First-principles data

four-coordinate Cl with Sn and Al neighbors in Y2O3 (Δμ(O) = −4 eV)
functional: VASP (PBEsol, Makov-Payne)
E_rel (first electron): 1.17 eV
optical depth of the first trapped electron: 2.81 eV
effective Hubbard U of the defect: -0.378 eV